Computed values

We ran r2SCAN on C substituting for N (site 1 of 8) in ScInAl2N4 [P3m1] (1 in 32) and found that its unit-cell edge length a is 3.306 Å, its c lattice constant is 21.46 Å, its mean distance between the dopant and its 4 nearest neighbours is 2.069 Å and its change in average atomic volume is 0.291 %.